First-principles data

We ran r2SCAN's bands fitted to HSE06's (with spin-orbit coupling) on Al₂BiS₄ (space group P4/nnc) and found that its E_CBM − E_VBM of the bands used (HSE06+SOC) is 2.44 eV. We ran r2SCAN's bands fitted to HSE06's (with spin-orbit coupling) on gallium(III) antimonide and found that its E_CBM − E_VBM of the bands used (HSE06+SOC) is 0.66 eV. We ran r2SCAN's bands fitted to HSE06's (with spin-orbit coupling) on ordered Hg₀.₂₅Cd₀.₇₅Te (space group P4̄3m) and found that its E_CBM − E_VBM of the bands used (HSE06+SOC) is 0.82 eV. We ran r2SCAN's bands fitted to HSE06's (with spin-orbit coupling) on Zr₃Y₄O₁₂ (space group P1̄) and found that its E_CBM − E_VBM of the bands used (HSE06+SOC) is 5.87 eV.